crystal, theory, result
orthorhombic Ti9Se2(010) on top of α-W(110), r²SCAN+rVV10, work of separation W_sep 3.40 J/m2; shortest distance across the interface 2.51 angstrom; contact potential difference Φ(film) − Φ(substrate) -0.956 eV
Pm-3m CsPbBr3(100) on I-42m Cu2HgSiTe4(001), r²SCAN+rVV10, work of separation W_sep 0.378 J/m2; shortest distance across the interface 2.48 angstrom; interface dipole -0.0986 eV
cubic Laves phase ZrW2(111) on top of hexagonal La(0001), r²SCAN+rVV10, work of separation W_sep 3.56 J/m2; shortest distance across the interface 2.72 angstrom; contact potential difference Φ(film) − Φ(substrate) 1.51 eV
"tetragonal Sn(110) on top of tetragonal Ti4O5(100), coincidence cell 3", r²SCAN+rVV10, work of separation W_sep 1.63 J/m2; shortest distance across the interface 2.74 angstrom; contact potential difference Φ(film) − Φ(substrate) 1.47 eV